DFT results

## RhIn2 [Fm-3m]
PBEsol results
formation enthalpy: -0.29 eV atom⁻¹

## K2CaMgAs2 [P-4m2]
r2SCAN+rVV10 results
m_e*: 0.19 m_e

## ordered Mg0.5Zn0.5Hf0.25Zr1.75 [I4mm], under uniaxial strain of +3% in the [001] direction
r2SCAN+SOC results
volume: 21.9 Å3/atom

## Co2PtNi [I4/mmm], -3% biaxial strain in the (100) plane, other dimensions held
rMS-RPBEl results
density of electronic states g(E) within roughly 0.2 eV on either side of the Fermi level: 0.738 states/eV per atom
mean Fermi speed: 4.059 10⁵ m/s
degree of spin polarisation around E_F: -57.47 %
maximum atom-resolved spin moment: 1.896 μ_B

## Li2LaAlO4 [I-42m], biaxially strained by +2.4% in the (110) plane, cell otherwise fixed
r2SCAN+D3(BJ) results
minimum optical phonon frequency ω_min at the Γ point (imaginary modes negative): 157.5 cm-1
average high-frequency dielectric constant: 3.529
long-wavelength index of refraction (isotropic average): 1.879

## MgInGa4Se8 [F-43m]
WC results
formation enthalpy: -0.55 eV atom⁻¹

## Ti3Al5 [Pmm2]
MS-B86bl results
density of electronic states g(E) within roughly 0.2 eV on either side of the Fermi level: 0.847 states/eV per atom

## Mg2Sc2Au3Zn [P-4m2]
r2SCAN+SOC results
formation enthalpy: -0.70 eV atom⁻¹

## B19 MoIr
optB88-vdW results
formation enthalpy: -0.35 eV atom⁻¹

## InGa2N2As [Cm]
HSE06 results
calculated bandgap: 0.00 eV

## Ca5MgLa4 [P2/m]
r²SCAN results
remark: doubtful: the cell and its end members may not have kept one structure
formation energy referenced to the R-3m phases of Ca3La2 and Mg3La2: 1.359 meV/atom

## ordered Cd0.2Zn0.8S [R3m]
PBEsol+D3 results
formation enthalpy: -0.81 eV atom⁻¹

## Ta2GaB [R3m]
HSE06 results
density of electronic states g(E) within roughly 0.2 eV on either side of the Fermi level: 0.251 states/eV per atom
mean Fermi speed: 5.981 10⁵ m/s

## LaPdSi [I4_1md]
HSE06 results
formation enthalpy: -1.06 eV atom⁻¹

## ScAuZnAl [F-43m]
LDA results
volume: 16.0 Å3/atom

## Mg7ZnGe4 [P-43m]
SCAN results
formation enthalpy: -0.25 eV atom⁻¹

## Zn7Se4S2Te [Cm], +1.8% shear, axes [001] and [010]
SevenNet-l3i5+D3(BJ) (machine-learned potential) results
energy relative to the unstrained structure: 0.722 meV/atom
stress in shear: 0.570 GPa

## TeSeO6 [R-3], +2.4% uniaxial deformation along [0001], cell otherwise fixed
TASK results
calculated direct gap E_g,dir: 1.618 eV

## CaMgPb [P4/nmm], under 2 GPa pressure
PET-OMat-S (machine-learned potential) results
remark: without LO-TO splitting
highest optical phonon frequency at Γ: 243 cm-1

## AcInSe2 [R-3m]
TM results
calculated direct gap E_g,dir: 1.369 eV

## ordered SnSSe0.5Te0.5 [P3m1], under uniaxial strain of -0.5% in the [1-100] direction
MS0 results
density of electronic states g(E) within roughly 0.2 eV on either side of the Fermi level: 0.192 states/eV per atom

## BaInCu2 [R3m]
r²SCAN results
density of electronic states g(E) within roughly 0.2 eV on either side of the Fermi level: 0.514 states/eV per atom
mean Fermi speed: 5.029 10⁵ m/s
Drude ħω_p (rms average over x, y and z): 4.541 eV
unscreened plasma energy in the basal plane: 5.345 eV
intraband plasma energy for polarisation parallel to the c axis: 2.173 eV
directionally averaged resistivity–mean free path product: 19.64 10⁻¹⁶ Ω m²

## Sn3SiGe4 [Amm2]
optB88-vdW results
density of electronic states g(E) within roughly 0.2 eV on either side of the Fermi level: 0.097 states/eV per atom

## YZn2Ga [Amm2]
PET-OMat-S (machine-learned potential) results
G_VRH: 45.40 GPa
isotropic Young's modulus in the Voigt–Reuss–Hill (VRH) scheme: 112.7 GPa
isotropic Poisson ratio (VRH): 0.241
longitudinal acoustic velocity (polycrystalline average): 4.545 km/s
v_t (polycrystal): 2.655 km/s
Debye temperature (elastic): 330.6 K